α-cristobalite SiO2(101) with 4.9 single silanols per nm², band of the O-H stretch of hydrogen-bonded OH bonded to Si (the higher in wavenumber of 2 such; one mode per cell) at the reacting site before the step O-Ru(C5H5)(CO)2* + H2O → O-Ru(OH)(CO)2* + CpH (earlier: RuCpEt(CO)2 binds at O-H and loses Et as C2H6), 1.6 nm² cell; rev-vdW-DF2 (remark: not checked against measurements); I_IR per cell (E ⊥ surface): 5.3 km/mol
OH/NH-terminated β-Si3N4(0001) (6.0 OH nm⁻², 6.0 NH nm⁻²), band of the N-H stretch of hydrogen-bonded NH bonded to two Si (2 modes per cell) at the reacting site before the step O-H* + HfCl4 → O-HfCl3* + HCl, 1.5 nm² surface cell; PBEsol (remark: not checked against measurements; rough, from few k-points); infrared band strength per cell, summed over the two in-plane axes: 1100 km/mol
Si(001)-(2×1):H surface, band of the Si-H stretch of SiH bonded to three Si (one mode per cell) at the reacting site after the step BH3(g) + H* → BH2* + H2(g) (at a surface Ge atom next to Si), 2.4 nm² surface cell; rev-vdW-DF2 (remark: not checked against measurements; the product may have lower forms); I_IR per cell (E ⊥ surface): 11 km/mol
hydroxylated monoclinic HfO2(-111), with 2.3 terminal OH and 2.3 bridging OH per nm², band of the skeletal bend at S bonded to C and three O (the lower in wavenumber of 2 such; 2 modes per cell) at the reacting site after the step OH* + MeSO3H → O3SMe* + H2O, 1.3 nm² cell; rev-vdW-DF2 (remark: not checked against measurements; the product may have lower forms); I_IR per cell (E ⊥ surface): 2.0 km/mol